Task: estimate the PET-OMat-S (machine-learned potential) result for tetragonal AlTlAgLiS4 (I-4).
Answer: bulk elastic modulus 44 GPa

Task: estimate the HSE06 result for hexagonal Al6Ga2Mn (P-62m).
Answer: bulk elastic modulus 93 GPa

Q: What does PET-OMat-S (machine-learned potential) give for tetragonal Mn2Pd5Sb (I4/mmm) (remark: not the ground state)?
A: The bulk elastic modulus is 123 GPa.

Task: estimate the LDA result for orthorhombic C5H3I2N (Fmm2).
Answer: bulk elastic modulus 17 GPa

Task: estimate the PET-OMat-S+D3(BJ) (machine-learned potential) result for hexagonal Ba3As2P (P-62m).
Answer: bulk elastic modulus 36 GPa

Q: What does MACE-MPA-0 (machine-learned potential) give for orthorhombic In8B2AsPSb8 (C222)?
A: The bulk elastic modulus is 49 GPa.

Q: What does HSE06 give for tetragonal WHfN (P4/nmm)?
A: The bulk elastic modulus is 289 GPa.

Task: estimate the PBEsol result for tetragonal Mo5Mn4Nb (P4/mmm).
Answer: bulk elastic modulus 223 GPa

Q: What does PBEsol give for cubic YCd (Pm-3m) (at the lattice parameters of ZnY)?
A: The bulk elastic modulus is 110 GPa.

Task: estimate the PET-OMat-S (machine-learned potential) result for Lu2GeSe (R-3m).
Answer: bulk elastic modulus 67 GPa

Q: What does GFN1-xTB (tight binding) give for trigonal ZnPb4Se4Te (P3m1)?
A: The bulk elastic modulus is 72 GPa.

Task: estimate the PET-MAD-S 1.6 (machine-learned potential) result for monoclinic NbTaN2 (Pc).
Answer: bulk elastic modulus 275 GPa

Q: What does MACE-MPA-0 (machine-learned potential) give for RuFeCoGa (F-43m)?
A: The bulk elastic modulus is 209 GPa.

Task: estimate the PET-OMat-S (machine-learned potential) result for orthorhombic Na4KI5 (Immm).
Answer: bulk elastic modulus 14 GPa

Task: estimate the PBEsol result for monoclinic In4Pd5Ni (C2/m).
Answer: bulk elastic modulus 118 GPa

Q: What does AM05 give for trigonal AlInPSb (P3m1)?
A: The bulk elastic modulus is 55 GPa.

Task: estimate the MACE-MPA-0 (machine-learned potential) result for cubic Pt6Zr2B (Fm-3m) (at the lattice parameters of V2Pt6B).
Answer: bulk elastic modulus 286 GPa

Task: estimate the PET-OMAD-S (machine-learned potential) result for TaW3Si8 (C2/m).
Answer: bulk elastic modulus 205 GPa

Q: What does HSE06 give for tetragonal Ga2AuRh2MnTi2 (P-4m2)?
A: The bulk elastic modulus is 199 GPa.

Q: What does PET-OMat-S (machine-learned potential) give for tetragonal AlOs4 (I4/m)?
A: The bulk elastic modulus is 285 GPa.

Task: estimate the PBEsol result for tetragonal Al2CuCoRu2Ti2 (P-4m2).
Answer: bulk elastic modulus 200 GPa

Q: What does PBEsol give for Mn2AlPt (P4/mmm) (remark: not the ground state)?
A: The bulk elastic modulus is 182 GPa.

Q: What does PBEsol give for tetragonal Rh4VHf3 (I4/mmm)?
A: The bulk elastic modulus is 195 GPa.

Task: estimate the PET-OMAD-S+D3(BJ) (machine-learned potential) result for rhombohedral CdRb4As2 (R-3m).
Answer: bulk elastic modulus 17 GPa